[r2SCAN+rVV10] monoclinic Sb2O2(CO3) [Cc, monoclinic]: volume = 15 Å³ per atom
[r2SCAN] CsXeF7 [P213] (remark: without LO-TO splitting): top zone-centre optical mode = 547 cm⁻¹
[r2SCAN+rVV10] RbAuC4 [Fmmm]: lowest plasma energy ħω_p over all polarisations = 0.80 eV, total solar absorptance of a smooth, flat surface = 65 %, LSPR quality factor −ε′/ε″ (λ = 1064 nm) = 3.99, reflectance at 1064 nm = 62 %, light transmittance τv of a layer of thickness 10 nm under daylight illumination = 67 %, ΔR between polarizations at 1064 nm = 81 points
[HSE06] rhombohedral InBN2 [R-3m, rhombohedral]: magnetic moment per atom = 0.0 Bohr magnetons per atom
[r2SCAN+rVV10] hexagonal germanium monoarsenide [P63/mmc, hexagonal]: formation energy = 0.0 eV atom⁻¹
[r2SCAN] cubic WTc2Sn [Fm-3m, cubic]: magnetic moment per atom = 0.0 Bohr magnetons per atom
[r2SCAN] orthorhombic lithium magnesium orthophosphate [Pna21, orthorhombic]: high-frequency dielectric constant ε∞ = 2.33
[HSE06] tetragonal ordered Ba0.5Sr0.5O [I41/amd, tetragonal]: volume = 19 Å³ per atom
[r2SCAN+rVV10] V2O5 [P4/nmm]: density ρ = 3.44 g/cc, E_compound − E_competing phases = -56 meV atom⁻¹, cohesive energy = 5.95 eV atom⁻¹; vs expt.: V2O5 (orthorhombic, Pmmn): density 3.36 g/cm³, cohesive energy 3802 kJ/mol, or 5.629 eV per atom (atomization energy at 0 K)
[r2SCAN] trigonal AcZnGaH [P3m1, trigonal]: density ρ = 7.78 g/cc, cohesive energy = 3.07 eV atom⁻¹
[r2SCAN+rVV10 with independent particles and HSE06's gap, where absorption reaches 1 per μm] tetragonal silver aluminum ditelluride [I-42d, tetragonal]: photon energy at which the absorption coefficient reaches 1 μm⁻¹ = 2.30 eV
[DD-r2SCANH with spin-orbit coupling] rhombohedral Ac2BeSnO6 [R-3, rhombohedral]: excess of the smallest direct bandgap over the fundamental bandgap at the DD-r2SCANH level = 0.00 eV
[r2SCAN] hexagonal caesium magnesium chloride: high-frequency dielectric constant ε∞ = 2.61, lowest optical phonon frequency ω_opt(Γ) = 35 cm⁻¹, highest zone-centre phonon wavenumber with the longitudinal-optical (LO) correction = 380 cm⁻¹, mean polar phonon frequency = 57 cm⁻¹
[PBEsol, for one domain at 0 K] Na2BaSiO4 [I-42m]: abs(d33) = 0.0 pC/N
[r2SCAN+rVV10] TlTaCl6 [P-1]: calculated min. direct gap = 2.31 eV
[r2SCAN+rVV10] hexagonal ordered MoSe1.5S0.5 [P-6m2, hexagonal]: volume = 22 Å³ per atom